DFT results

[PBE] Pr3Co11B4 [No. 191]: bulk elastic modulus = 169 GPa
[r2SCAN] Sc2CrBe3 [R-3m]: bulk elastic modulus = 85 GPa
[r2SCAN] CeOF2 [No. 33]: bulk elastic modulus = 90 GPa
[PBE] high-pressure orthorhombic iron tetraphosphide: bulk elastic modulus = 141 GPa